Computed values

| formula | space group | case | experimental value | functional | remark | formation enthalpy [eV per atom] |
|---|---|---|---|---|---|---|
| tetragonal Zr2SnPbO6 | No. 123 | - | - | r²SCAN | doubtful: it includes the strain energy of another functional's geometry | -2.6 |
| orthorhombic Na2FeO4 (sodium ferrate) | No. 63 | ferromagnetic configuration | Na2FeO4 (phase not stated): formation enthalpy -251 kcal/mol | PBE | - | -1.4 |
| BaAl2ZrO6 | R32 | - | - | PBEsol | - | -3.0 |
| hexagonal ordered Mo0.5W0.5O2 | No. 187 | - | - | rev-vdW-DF2 | - | -2.1 |
| In3Al2Sb5 | Imm2 | - | - | LDA | doubtful: it includes the strain energy of another functional's geometry | -0.1 |
| trigonal ordered SnS0.5SeTe0.5 | No. 156 | - | - | r²SCAN | doubtful: it includes the strain energy of another functional's geometry | -0.1 |
| tetragonal PbHfGe2 | No. 115 | - | - | PBEsol | - | 0.4 |
| Mn2Cu3Ni3 | P4mm | - | - | LDA | doubtful: it includes the strain energy of another functional's geometry | 0.1 |
| W2SeTe3 | - | sheet | - | PW91 | doubtful: it includes the strain energy of another functional's geometry | -0.1 |
| trigonal Ga2InScO6 | No. 164 | - | - | MACE-MPA-0+D3(BJ) (machine-learned potential) | - | -2.4 |
| orthorhombic NbZrHf2O8 | No. 38 | - | - | PBE | doubtful: it includes the strain energy of another functional's geometry | -3.2 |
| cubic CdInYEr | No. 216 | - | - | PET-OMat-S (machine-learned potential) | - | -0.4 |
| trigonal MgSnN2 (magnesium tin nitride) | No. 156 | - | - | RPBE | - | -0.2 |
| orthorhombic Hf2PbBaO6 | No. 38 | - | - | PBE | - | -3.0 |
| monoclinic Cu5Pt | No. 12 | - | - | r²SCAN | doubtful: it includes the strain energy of another functional's geometry | -0.1 |
| TaMoS2Se2 | P3m1 | - | - | LDA | doubtful: it includes the strain energy of another functional's geometry | -0.9 |